{"compound": "SnSiO4", "space_group": "P321", "method": "WC", "remark": "doubtful: it includes the strain energy of another functional's geometry", "total energy with respect to the P63-ordered phase [meV/atom]": 2.112}